{"formula": "VNbCSn", "sg": "P-3m1", "xc": "DFT (r2SCAN)", "unit-cell parameter a [Å]": 3.193, "c-axis length [Å]": 13.36, "mass density [g/cm^3]": 7.733, "mean nearest-neighbour (NN) spacing [Å]": 2.315}
{"formula": "rhombohedral MgCd4Se2Te3", "sg": "R3m, No. 160", "case": "2 GPa", "xc": "DFT (r2SCAN)", "remark": "without LO-TO splitting", "maximum zone-center phonon frequency (no LO-TO splitting) [cm⁻¹]": 289}
{"formula": "rhombohedral MgGa2HfO6", "sg": "R3, No. 146", "xc": "DFT (r2SCAN)", "average electron effective mass [m₀]": 0.38}
{"formula": "tetragonal TiPd2Zn", "sg": "I4/mmm, No. 139", "xc": "WC", "electronic density of states near the Fermi level (within about 0.2 eV) [states/eV per atom]": 0.736, "mean carrier speed at the Fermi energy [10⁵ m/s]": 1.666}
{"formula": "rhombohedral CsKYInCl6", "sg": "R3, No. 146", "xc": "DFT-PBEsol", "computed energy band gap [eV]": 3.32}
{"formula": "tetragonal silica (SiO2)", "sg": "I-42d, No. 122", "case": "ε_[110] = +2%, uniaxial", "xc": "non-SCC DFTB (tight binding)", "elastic strain energy [meV atom⁻¹]": 0.859, "uniaxial stress σ (positive in tension) [GPa]": 0.985}
{"formula": "tetragonal MgGa2SiN4", "sg": "I-42m, No. 121", "case": "(001) in-plane biaxial strain of +3%", "xc": "PET-MAD-S 1.6 (machine-learned potential)", "average lattice thermal conductivity at 300 K [W/(m K)]": 61.91, "phonon thermal conductivity κ_ph in the plane normal to c at 300 K [W/(m K)]": 64.84, "κ_L along the c axis at 300 K [W/(m K)]": 56.04, "orientation-averaged phonon thermal conductivity at 300 K for isotopically pure material [W/(m K)]": 65.68}
{"formula": "orthorhombic ordered Hg0.5Zn0.5Se", "sg": "Pmc21, No. 26", "xc": "DFT (r2SCAN)", "harmonic average of the effective mass of holes over crystal directions [m₀]": 0.132}
{"formula": "rhombohedral BaCaAuGa", "sg": "R3m, No. 160", "xc": "DFT (r2SCAN)", "mean atomic volume [Å3/atom]": 34.5}
{"formula": "trigonal Se", "sg": "P3121", "case": "+3.38% shear strain between [0001] and [1-100]", "xc": "r2SCAN+rVV10", "elastic strain energy [meV atom⁻¹]": 2.266, "shear stress τ [GPa]": 0.808}
{"formula": "tetragonal Ti3GaN", "sg": "P4/mbm, No. 127", "xc": "WC", "electronic density of states near the Fermi level (within about 0.4 eV) [states/eV per atom]": 0.823}
{"formula": "monoclinic Pb2CdSeSTe", "sg": "Cm, No. 8", "xc": "DFT (r2SCAN)", "mean atomic volume [Å3/atom]": 28.0}
{"formula": "rhombohedral La2Ge2S", "sg": "R-3m, No. 166", "xc": "DFT-PBEsol", "formation energy per atom [eV/atom]": -1.32}
{"formula": "MgNb2S6", "sg": "C2/m", "xc": "DFT (r2SCAN)", "bulk modulus K [GPa]": 27}
{"formula": "cubic Sc2IrCu", "sg": "Fm-3m, No. 225", "case": "(110) in-plane biaxial strain of +1.6%", "xc": "MGGAC", "computed energy band gap [eV]": 0.00}
{"formula": "MgVGe", "sg": "P4/nmm", "case": "at 2 GPa", "xc": "WC", "electronic density of states near the Fermi level (within about 0.2 eV) [states/eV per atom]": 0.535}
{"formula": "CaIn2PbBr6", "sg": "R3", "case": "-3% uniaxial strain along [0001]", "xc": "r2SCAN+SOC", "elastic strain energy [meV atom⁻¹]": 0.932, "uniaxial stress σ (positive in tension) [GPa]": -0.267}
{"formula": "monoclinic Cu2AgAl3S6", "sg": "C2, No. 5", "xc": "DFT (r2SCAN)", "mass density [g/cm^3]": 3.659, "mean nearest-neighbour (NN) spacing [Å]": 2.297, "unit-cell parameter a [Å]": 12.20, "length of lattice vector b [Å]": 5.290, "c-axis length [Å]": 7.624, "∠(a, c) of the conventional cell [deg]": 110.4}
{"formula": "tetragonal CoCuGa2", "sg": "I-4m2, No. 119", "xc": "SCAN+rVV10", "electronic density of states near the Fermi level (within about 0.2 eV) [states/eV per atom]": 0.334, "mean carrier speed at the Fermi energy [10⁵ m/s]": 5.234}
{"formula": "Ti4Cd3", "sg": "P6/mmm", "case": "on the lattice of Ti4In3", "xc": "DFT-PBEsol", "magnetic moment [Bohr magnetons per atom]": 0.15}
{"formula": "MgSc2GeO6", "sg": "R-3", "xc": "GW (G₀W₀@HSE06)", "computed energy band gap [eV]": 7.81}
{"formula": "Sc3RuPt2", "sg": "P4/mmm", "xc": "DFT-PBEsol", "mean atomic volume [Å3/atom]": 16.7}
{"formula": "orthorhombic LuTaN2O", "sg": "Ima2, No. 46", "xc": "optB86b-vdW", "average electron effective mass [m₀]": 0.51}
{"formula": "tetragonal ordered Hf0.5Zr1.5Zn", "sg": "P4mm, No. 99", "xc": "hybrid DFT (HSE06)", "mean atomic volume [Å3/atom]": 20.4}